First-principles data

Crystal & Symmetry & Case & Method & Remark & Result \\
\hline
TiSiC2 & P63mc & +3% uniaxial strain along [0001] & PET-OMat-S (machine-learned potential) & - & strain energy Es 10.22 meV/atom; axial stress under uniaxial loading (tensile positive) 9.050 GPa \\
SnTe5 & - & sheet & r2SCAN & - & mean density of states in a window of roughly ±0.2 eV centred on EF 0.360 states/eV per atom \\
TiSnS4 & - & ultrathin sheet & r2SCAN & - & electron affinity χ 6.35 eV \\
Ta7Co6C8 & No. 175 & - & PBE & - & ΔHf 0.04 eV per atom \\
CuPt-ordered InGaSb2 & R3m & - & PBE & - & unit-cell parameter a 4.545 Å; lattice parameter c 22.31 Å; mass density 5.342 g/cm^3; nearest-neighbor distance averaged over all atoms 2.740 Å; minimum first-shell distance around Sb 2.692 Å; d_max from Sb to its first coordination shell 2.867 Å \\
PbO & - & sheet, +1% biaxial strain in its plane & HSE06 & - & IP 5.12 eV \\
Ge2TeSe & No. 160 & (0001) biaxial strain, ε = -3% & PBE0 & - & calculated direct gap Eg,dir 0.985 eV \\
Hf2CoNi3Si4 & No. 21 & - & LAK & - & net spin moment 0.15 μB/atom \\
Ce2GaSb4As & No. 107 & ε_biax = -3.6% in the (001) plane, all other strains zero & PBEsol & - & strain energy Es 40.00 meV/atom; ⟨σ∥⟩ (tension positive) -8.083 GPa \\
SnGeSi2O8 & Cmmm & +1.6% biaxial strain in the (001) plane & PBE & - & d_max from Sn to its first coordination shell 2.106 Å; relative change in the (001) interplanar spacing -0.918 % \\
Te5Se7 & No. 1 & (001) biaxial strain, ε = -2% & PBEsol & - & volume per atom 26.9 A^3/atom \\
Au2BrI & Amm2 & +2% biaxial strain in the (010) plane & PBE+D3(BJ) & doubtful & strain energy Es 7.046 meV/atom \\
LuYAl2O6 & No. 164 & - & PBE & - & volume per atom 11.8 A^3/atom \\
PtIrSi & No. 216 & lattice parameters set to PtNiSi values & PBEsol & - & mean density of states in a window of roughly ±0.2 eV centred on EF 0.275 states/eV per atom; average vF 10.99 10⁵ m/s \\
SrYNi2O5 & No. 123 & - & PBE+U & - & volume per atom 12.4 A^3/atom \\
Y3CF5 & P-62m & at 2 GPa & PBEsol & - & calculated E_gap 1.13 eV \\
Ba2YFe4O8 & Cmmm & - & r2SCAN & - & max. atomic spin moment ms 3.880 Bohr magnetons \\
AuGaBi2 & P3m1 & - & PBE & - & volume per atom 33.1 A^3/atom \\
PtPdF8 & No. 5 & - & PET-MAD-S 1.6 (machine-learned potential) & - & bulk modulus K 36 GPa \\
CoSb3 skutterudite & - & uniaxial strain ∥ [111]: +1% & MACE-MPA-0 (machine-learned potential) & - & strain energy Es 0.914 meV/atom; axial stress under uniaxial loading (tensile positive) 1.234 GPa \\
Sr2HfTiO6 & No. 38 & under +1.5% shear between [001] and [100] & WC & doubtful & harmonic mean of the directional hole effective masses 1.357 m_0 \\
Ti6AlBSb & P-6 & - & PBEsol & - & volume per atom 15.7 A^3/atom \\
MoWS4 & - & ultrathin sheet, in-plane εxx = εyy = +1.5% & Stillinger-Weber (force field) & without LO-TO splitting & maximum zone-center phonon frequency (no LO-TO splitting) 498 1/cm \\
LuYOsAu & No. 216 & - & PET-MAD-S 1.6 (machine-learned potential) & - & volume per atom 20.6 A^3/atom \\